Calculated properties

According to DFT (PBEsol), Sᵢ in sinoite (Si₂N₂O) (lowest-energy state along the hop path) (remark: not checked against measurements) has a lowest principal value of the elastic dipole (positive if it expands the crystal) (charge -2, Fermi level at the valence band top) of 6.2 eV, a middle principal value of the elastic dipole (positive if it expands the crystal) (charge -2, Fermi level at the valence band top) of 14.7 eV and a highest principal value of the elastic dipole (positive if it expands the crystal) (charge -2, Fermi level at the valence band top) of 24.0 eV.
According to DFT (PBEsol), Clᵢ in α-quartz GeO₂ (lowest-energy state along the hop path) (remark: a rival form or path lies close; not checked against measurements) has a lowest principal value of the elastic dipole (positive if it expands the crystal) (charge -1, Fermi level at the valence band top) of 5.5 eV, a middle principal value of the elastic dipole (positive if it expands the crystal) (charge -1, Fermi level at the valence band top) of 6.4 eV and a highest principal value of the elastic dipole (positive if it expands the crystal) (charge -1, Fermi level at the valence band top) of 10.3 eV.
At the hybrid DFT (HSE06) level, the Ta_{Hf}–Y_{Zr} pair in ZrHfO₄ [Pc] (ordered alloy, lowest-energy configuration for each charge state) (remark: not checked against measurements) shows a lowest principal value of the elastic dipole (positive if it expands the crystal) (charge 0) of 2.1 eV, a middle principal value of the elastic dipole (positive if it expands the crystal) (charge 0) of 3.4 eV and a highest principal value of the elastic dipole (positive if it expands the crystal) (charge 0) of 7.2 eV.
According to hybrid DFT (HSE06), the Mg_{Si}–P_{Si} pair in alpha-quartz SiO₂ [P3₂21] (lowest-energy configuration for each charge state) (remark: not checked against measurements) has a lowest principal value of the elastic dipole (positive if it expands the crystal) (charge -1, Fermi level at the valence band top) of -2.7 eV, a middle principal value of the elastic dipole (positive if it expands the crystal) (charge -1, Fermi level at the valence band top) of 0.3 eV and a highest principal value of the elastic dipole (positive if it expands the crystal) (charge -1, Fermi level at the valence band top) of 8.0 eV.